DFT results

Within DFT-r2SCAN, an O dangling bond (backed by one Si) with Cl in place of the O near the interface of SiO2 on Si0.75Ge0.25(110) strained to Si (5.8 Å deep in a-SiO$_{2}$, measured from interface 1) (remark: one site in one model; shallow levels aren't counted) is found to have a stable charge across the gap of Si0.75Ge0.25 of 0.00 e.

Hf on Si's site near the interface of pseudomorphic Si0.75Ge0.25 on Si(001) (Si$_{0.75}$Ge$_{0.25}$ side of interface 1, depth 2.1 Å, 4 Si first neighbours) was studied in HISS (remark: one site in one model; shallow levels aren't counted), where its stable charge across the gap of Si0.75Ge0.25 equals 0.00 e.